DFT results

When Al(N(CH3)2)2Cl(ad) → Al(N(CH3)2)2(ad) + Cl(ad) on Al3Ti(110) (Al-terminated) is calculated with rev-vdW-DF2, the stretched Al-Cl bond length in the TS geometry (bond breaking) is 3.10 angstrom, the magnitude of the imaginary frequency at the transition state in the rigid-slab approximation is 74 1/cm, the Bader charge on the adsorbate in the transition state (net) is -1.49 e and the zero-point energy contribution to the forward activation barrier is -0.03 eV.
When the reaction Al(CH3)Cl* → Al(CH3)* + Cl* on Ru(0001) is calculated with rev-vdW-DF2, the stretched Al-Cl bond length in the TS geometry (bond breaking) is 2.48 angstrom, the magnitude of the imaginary frequency at the transition state in the rigid-slab approximation is 52 1/cm, the Bader charge on the adsorbate in the transition state (net) is 0.58 e and the zero-point energy contribution to the forward activation barrier is -0.01 eV.
We ran rev-vdW-DF2 on the reaction Al(N(CH3)2)Cl* → Al(N(CH3)2)* + Cl* on Al-terminated θ-CuAl2(001) (remark: the surface itself rearranges) and found that its stretched Al-Cl bond length in the TS geometry (bond breaking) is 4.05 angstrom, its magnitude of the imaginary frequency at the transition state in the rigid-slab approximation is 58 1/cm and its zero-point energy contribution to the forward activation barrier is -0.02 eV.
We ran rev-vdW-DF2 on the elementary step *AlCl → *Al + *Cl on Ni(111) and found that its stretched Al-Cl bond length in the TS geometry (bond breaking) is 2.67 angstrom, its magnitude of the imaginary frequency at the transition state in the rigid-slab approximation is 53 1/cm, its Bader charge on the adsorbate in the transition state (net) is 0.52 e and its zero-point energy contribution to the forward activation barrier is -0.02 eV.
We ran rev-vdW-DF2 on Al(N(CH3)2)Cl2* decomposition to Al(N(CH3)2)Cl* + Cl* over the Al/Rh-terminated (110) surface of RhAl and found that its stretched Al-Cl bond length in the TS geometry (bond breaking) is 2.74 angstrom, its magnitude of the imaginary frequency at the transition state in the rigid-slab approximation is 77 1/cm, its Bader charge on the adsorbate in the transition state (net) is -0.26 e and its zero-point energy contribution to the forward activation barrier is -0.02 eV.
We ran rev-vdW-DF2 on the reaction Al(dmap)Cl2* → Al(dmap)Cl* + Cl* on Al/Ni-terminated NiAl(110) (dmap: 1-dimethylamino-2-propoxide) (remark: the saddle has no imaginary mode on a rigid slab) and found that its stretched Al-Cl bond length in the TS geometry (bond breaking) is 3.90 angstrom, its Bader charge on the adsorbate in the transition state (net) is -0.42 e and its zero-point energy contribution to the forward activation barrier is -0.01 eV.
We ran rev-vdW-DF2 on Al(CH3CH(CH2)CH3)Cl2* decomposition to Al(CH3CH(CH2)CH3)Cl* + Cl* over the Al/Ir-terminated (110) surface of IrAl (remark: the saddle has no imaginary mode on a rigid slab) and found that its stretched Al-Cl bond length in the TS geometry (bond breaking) is 4.10 angstrom, its Bader charge on the adsorbate in the transition state (net) is 0.04 e and its zero-point energy contribution to the forward activation barrier is 0.00 eV.
We ran rev-vdW-DF2 on the loss of one Cl atom from adsorbed Al(CH3)Cl to the Mo(111) surface, leaving Al(CH3)* and Cl* and found that its stretched Al-Cl bond length in the TS geometry (bond breaking) is 3.86 angstrom, its magnitude of the imaginary frequency at the transition state in the rigid-slab approximation is 57 1/cm, its Bader charge on the adsorbate in the transition state (net) is -0.29 e and its zero-point energy contribution to the forward activation barrier is -0.02 eV.
We ran rev-vdW-DF2 on Cl atom transfer from adsorbed AlBrCl3 to the Al-terminated Al3Ta(110) surface, leaving AlBrCl2* and found that its stretched Al-Cl bond length in the TS geometry (bond breaking) is 2.97 angstrom, its magnitude of the imaginary frequency at the transition state in the rigid-slab approximation is 42 1/cm, its Bader charge on the adsorbate in the transition state (net) is -1.88 e and its zero-point energy contribution to the forward activation barrier is 0.00 eV.
We ran rev-vdW-DF2 on the loss of one Cl atom from adsorbed AlHCl2 to the W(110) surface, leaving AlHCl* and Cl* and found that its stretched Al-Cl bond length in the TS geometry (bond breaking) is 2.65 angstrom, its magnitude of the imaginary frequency at the transition state in the rigid-slab approximation is 66 1/cm, its Bader charge on the adsorbate in the transition state (net) is -0.46 e and its zero-point energy contribution to the forward activation barrier is -0.01 eV.
We ran rev-vdW-DF2 on the AlCl4* → AlCl3* + Cl* step on the Al-terminated γ-TiAl(110) slab and found that its stretched Al-Cl bond length in the TS geometry (bond breaking) is 2.80 angstrom, its magnitude of the imaginary frequency at the transition state in the rigid-slab approximation is 57 1/cm, its Bader charge on the adsorbate in the transition state (net) is -2.12 e and its zero-point energy contribution to the forward activation barrier is 0.00 eV.
When the elementary step *AlCl → *Al + *Cl on Rh(211) is calculated with rev-vdW-DF2, the stretched Al-Cl bond length in the TS geometry (bond breaking) is 2.67 angstrom, the magnitude of the imaginary frequency at the transition state in the rigid-slab approximation is 116 1/cm, the Bader charge on the adsorbate in the transition state (net) is 0.99 e and the zero-point energy contribution to the forward activation barrier is -0.01 eV.